DFT results

Within HSE06 hybrid DFT, NaLi2As [Fm-3m] (in the unit cell of NaLi2Sb) is found to have a calculated band gap of 1.36 eV.